First-principles data

cubic perovskite barium stannate by SevenNet-l3i5 (machine-learned potential) => relative energy vs. the Imma polymorph 0.00 meV per atom